* Nb3TiC4 [Cmmm, orthorhombic], isolated S solute atom: DFT-r2SCAN heat of solution of S on C's site 0.24 eV, heat of solution of S on C's site at saturation 1.77 eV, change of volume by one atom of S on C's site 10.0 Å³
* V3SiC2 [P63/mmc], dilute S solute: DFT-r2SCAN heat of solution of S on C's site 0.80 eV, heat of solution of S on C's site at saturation 2.49 eV, change of volume by one atom of S on C's site 13.2 Å³
* Nb2TiC2 [C2/c, monoclinic], isolated S solute atom: DFT-r2SCAN heat of solution of S on C's site -0.71 eV, heat of solution of S on C's site at saturation 2.18 eV, change of volume by one atom of S on C's site 7.8 Å³
* Ti5Si2C3 [R-3m], dilute S solute: DFT-r2SCAN heat of solution of S on C's site -0.68 eV, heat of solution of S on C's site at saturation 1.97 eV, change of volume by one atom of S on C's site 8.2 Å³
* rocksalt TaC [Fm-3m, cubic], isolated S solute atom: DFT-r2SCAN heat of solution of S on C's site 1.15 eV, heat of solution of S on C's site at saturation 2.64 eV, change of volume by one atom of S on C's site 10.0 Å³